Calculated properties

Calculations on Sn2GeSeTe2 in P3m1 with PBEsol (remark: without LO-TO splitting) yield a maximum zone-center phonon frequency (no LO-TO splitting) of 157 cm⁻¹.